r²SCAN gives Bi-site Zr in Bi1 Na3 O4 (No. 13) (on 1 of 4 sublattice sites) a total magnetization of the cell of 1 Bohr magnetons and a highest spin magnetic moment among all atomic sites of 0.397 Bohr magnetons. HSE06@PBE gives zinc blende AlP(110) surface (No. 216) (5.8 Å thick film) an electron affinity χ of 4.94 eV. HSE06@PBE predicts that ordered W$_{0.5}$Mo$_{0.5}$O$_{2}$Br$_{2}$ (No. 6) has a calculated band gap E$_{g}$ of 2.14 eV. r2SCAN+D3(BJ)-ATM predicts that As substituting for Se (site 1 of 2) in Cd3S2Se (Cm) (1 in 6) has a calculated maximum gap around the Fermi energy of 1.053 eV and a calculated energy gap between occupied and unoccupied states of 0.000 eV. r²SCAN predicts that Bi1 Br1 Se1 (No. 62) has a V/N of 32.0 Å³/atom. HSE06@PBE predicts that a (10-10) film of GaN (about 8 Å thick) has a calculated band gap E$_{g}$ of 2.86 eV. MACE-MPA-0 (machine-learned potential) gives AgPtNi2Cd3Sn3 (Pm) a V/N of 20.0 Å³/atom. GGA-PBE gives TaNbGa6 (Cmme) a ΔH$_{f}$ of -0.25 eV atom⁻¹.